Simulation summary

Calculations on monoclinic K2OS3Y2 (Pm) with GGA-PBE (remark: doubtful: it includes the strain energy of another functional's geometry) yield a mixing enthalpy with respect to R-3m KYS2 and R-3m KYO2 of 54.25 meV per atom.